DFT results

When Mo interstitial in hydrogenated amorphous silicon nitride (a-SiN:H, 20 at.% H) (q = +3, ensemble mean over amorphous models, lowest-energy site in each) is calculated with r2SCAN (remark: the glass is a bond-switching model; the guest binds to a flaw of the glass in some cells), the Bader charge on the Mo atom is 1.64 e and the net magnetic moment (spin) is 3 Bohr magnetons.
We ran HSE06 on r2SCAN geometries on an In atom (with a share of the trapped electrons; neighbours O at 2.12, 2.16, 2.29 and 2.34 Å; nearest metal In at 2.75 Å; 3.36 Å from the defect) at interstitial H (charge -1; as a hydroxyl; nearest metals Zn at 2.4 Å, Ga at 2.4 Å, Zn at 2.5 Å, In at 2.7 Å and In at 2.8 Å) in amorphous InGaZnO$_{4}$ (remark: such values missed their lab check, which had only other elements; a learned potential made the glass; metals trap two of the electrons, and in HSE06 such forms are almost never as stable as charge +1) and found that its C_Q(¹¹⁵In) is -285 MHz and its quadrupolar asymmetry is 0.48.
We ran rev-vdW-DF2 on I in place of one Ti atom 2.8 Å below the Si/Ti-terminated C54-TiSi2(131) surface (axes a < b < c, I relaxes off the site) (remark: this method missed its lab check on pure metals; a host atom moved far off its site; metastable, as a structure with a displaced host atom lies over 1 eV lower) and found that its formation energy of substitutional I on the Ti site relative to HI(g) − 1/2 H$_{2}$(g) and Ti(s) is 5.52 eV.
When a short-circuited thin-film capacitor of (001)-oriented P4mm PbTiO$_{3}$ contacted by the SrO planes of two SrVO$_{3}$(001) electrodes (abrupt interfaces, cubic-phase perovskite SrVO$_{3}$ strained to match a single-domain, TiO$_{2}$-terminated film of 17 cation planes) is calculated with LDA on r2SCAN+rVV10 geometries (remark: the same calculation in r2SCAN+rVV10 missed its lab check; sensitive to spin; carriers spilled into the film in r2SCAN+rVV10, so barriers and fields reflect a pinned band edge, not the interface; includes any change in the interface's bonding), the Φ$_{n}$(P away from electrode) − Φ$_{n}$(P toward electrode) is 1.15 eV.